First-principles data

the intermediate in the aqueous cleavage of the Si-C bond of Si(OSiH3)3-CH3 (a cluster model of a low-k organosilicate) by OH⁻ with N(CH3)4⁺, 3 further explicit waters, etchant at 1 mol/L, its parts already together, associative path; at this point: adduct by ωB97M-V/SMD//B3LYP-D4 -> Si-C Wiberg bond order (bond to the leaving group) 0.76, intrinsic atomic orbital charge on the central Si 1.74 e, intrinsic atomic orbital charge on the leaving C -0.91 e
the second transition state in the aqueous cleavage of the Si-C bond of SiF3-CH3 (a cluster model of a low-k organosilicate) by HF, 4 further explicit waters, etchant at 1 mol/L, associative path; at this point: Si-O forms, Si-C breaks and 2 H transfers by ωB97M-V/SMD//B3LYP-D4 -> Si-C Wiberg bond order (bond to the leaving group) 0.43, intrinsic atomic orbital charge on the central Si 2.04 e, intrinsic atomic orbital charge on the leaving C -0.86 e
first intermediate in the aqueous cleavage of the Si-C bond of Si(OH)3-C≡CH (a cluster model of a low-k film, as made or after a plasma) by F⁻, 3 further explicit waters, etchant at 1 mol/L, associative path; at this point: adduct by ωB97M-V/SMD//B3LYP-D4 -> Si-C Wiberg bond order (bond to the leaving group) 0.64, intrinsic atomic orbital charge on the central Si 1.81 e, intrinsic atomic orbital charge on the leaving C -0.42 e, Si-F Wiberg bond order (new bond) 0.46
second transition state in the aqueous cleavage of the Si-C bond of Si(OH)3-CH2NH2 (a cluster model of a low-k film, as made or after a plasma) by OH⁻, 3 further explicit waters, etchant at 1 mol/L, associative path; at this point: Si-C breaks and H transfer by ωB97M-V/SMD//B3LYP-D4 -> Si-C Wiberg bond order (bond to the leaving group) 0.23, intrinsic atomic orbital charge on the central Si 1.82 e, intrinsic atomic orbital charge on the leaving C -0.69 e
first transition state in the aqueous cleavage of the Si-C bond of Si(OSiH3)3-CH3 (a cluster model of a low-k organosilicate) by F⁻, 3 further explicit waters, etchant at 1 mol/L, associative path; at this point: Si-F forms by ωB97M-V/SMD//B3LYP-D4 -> Si-C Wiberg bond order (bond to the leaving group) 0.81, intrinsic atomic orbital charge on the central Si 1.79 e, intrinsic atomic orbital charge on the leaving C -0.91 e, Si-F Wiberg bond order (forming bond) 0.19